Computed values

Formula & Symmetry & System & Method & Remark & Ionization energy [eV] & experiment \\
\hline
Al$_5$PAs$_3$Sb(010) slab & #8 & 4.1 Å thick film & r2SCAN meta-GGA & - & 5.89 & - \\
InGaTe2 & P63mc & sheet, 2 layers & PBE+D4 & doubtful & 4.88 & - \\
B1 AlN(001) slab & - & 4.0 Å thick film & HSE06+D3(BJ) & - & 5.60 & AlN (P63mc): ionisation energy = 9.5 eV (air-exposed epitaxial film, unchanged after sputter and anneal, synchrotron ARUPS) \\
PbO & #31 & atomically thin sheet, 2-layer stack & rev-vdW-DF2 & - & 4.83 & - \\
K$_2$S(111) slab & #225 & 4.2 Å thick film & HSE06@PBE & - & 3.89 & - \\
orthorhombic tridymite (SiO2) & C2221 & (110) surface, 4.4 Å film & DFT (PBE) & - & 8.32 & SiO2 (amorphous): ionisation energy = 9.4 eV \\
SrCa$_2$F$_6$(110) slab & #71 & 9.8 Å thick film & HSE06@PBE & - & 9.65 & - \\
SnGe(0001) slab & #166 & 7.1 Å thick hydrogen-passivated film & RPBE & - & 4.51 & - \\
alpha-Rh$_2$O$_3$(0001) slab & - & 9.3 Å thick film & DFT (PBEsol) & - & 5.03 & - \\
CsI & Fm-3m & (001) surface, 7.6 Å film & r2SCAN meta-GGA & - & 5.70 & CsI (Pm-3m): ionisation energy = 6.45 eV (photoelectric threshold) \\
Pb$_3$SSe$_2$(010) slab & #71 & 6.0 Å thick film & PBE0@PBE & - & 5.18 & - \\
InAlN2 & P3m1 & (11-20) surface, 8.3 Å film & r2SCAN meta-GGA & - & 5.37 & - \\